Simulation summary

formula & case & theory & ZPE correction to the activation energy from the adsorbed state [eV] & zero-point correction to the barrier measured from the separated reactants [eV] & ΔZPE for co-adsorption of both molecules prior to reaction [eV] & zero-point vibrational energy (ZPVE) correction to the reaction energy, with reactants and products at infinite separation [eV] \\
\hline
Si(110), with one H on each top Si atom & etch step (*Si)(*SiH)2SiH + HF(g) + H2O(g) → (*Si)(*SiH)SiHF + *SiH2 + H2O(g) (HF breaking the Si-Si chain bond, with H2O as the proton's relay), 1.25 nm² cell & r2SCAN+rVV10 & -0.08 & 0.06 & 0.14 & 0.05 \\